S_N substitutional at a three-Ga-backed N dangling-bond site near a SiO₂/polar-face Al₀.₂₅Ga₀.₇₅N interface, N-face Al₀.₂₅Ga₀.₇₅N(000-1)/SiO₂, interface no. 2, 1.1 Å on the Al₀.₂₅Ga₀.₇₅N side
functional: HSE06 hybrid DFT
remark: one site in one model; this method missed its lab check
isotropic O-17 hyperfine coupling constant of the atom with the largest spin density, charge state +1: -49.0 MHz

Zn_Si defect near the interface between amorphous SiO₂ and the amorphous InGaZnO₄ beneath it, layer: amorphous SiO₂, distance from interface 2: 5.7 Å, bonded atoms: 4 O
functional: HSE06 hybrid DFT
remark: one site in one model; this method missed its lab check
isotropic O-17 hyperfine coupling constant of the atom with the largest spin density, charge state -1: -82.9 MHz

interstitial O near the interface of amorphous HfO2 on amorphous InGaZn4O7, 0.5 Å into the amorphous InGaZn4O7 from interface 1, bonded to 2 O at charge +2, bonded to 2 Hf + 1 Zn at charge -2
functional: HSE06 hybrid DFT
remark: one site in one model; the defect moves or rebonds away from this site; this method missed its lab check
isotropic O-17 hyperfine coupling constant of the atom with the largest spin density, charge state -1: -65.9 MHz

extra carbon atom in an interstitial position near the SiO₂/SiC(11-20) boundary (4H polytype), depth 0.7 Å in amorphous SiO₂ measured from interface 2, bonds to 1 C and 1 O in the +2 charge state and to 1 O and 2 Si in the -2 state
functional: HSE06 hybrid DFT
remark: one site in one model; this method missed its lab check
isotropic O-17 hyperfine coupling constant of the atom with the largest spin density, charge state +1: -34.4 MHz

O interstitial near the amorphous La₂O₃/amorphous SiO₂ interface, 2.0 Å into the amorphous SiO2 from interface 1, bonded to 1 La + 1 O + 1 Si at charge 0, bonded to 2 Si at charge -2
functional: HSE06 hybrid DFT
remark: one site in one model; the defect moves or rebonds away from this site; its depth differs with its charge; this method missed its lab check
isotropic O-17 hyperfine coupling constant of the atom with the largest spin density, charge state -1: -53.8 MHz

C on O's site with added H near the interface of amorphous HfO2 on amorphous InGaZnO4, 3.7 Å into the amorphous InGaZnO4 from interface 2
functional: HSE06 hybrid DFT
remark: one site in one model; this method missed its lab check
isotropic O-17 hyperfine coupling constant of the atom with the largest spin density, charge state +4: -24.1 MHz